Simulation summary

Crystal; Space group; Theory; Result
SrCaAg4Ge2S8; P222; DFT (PBEsol); formation energy -0.7 eV/atom
CsPbH; P2_1/m; DFT (r2SCAN); "transverse speed of sound in a polycrystal 0.968 km/s; elastic Debye temperature 97.49 K"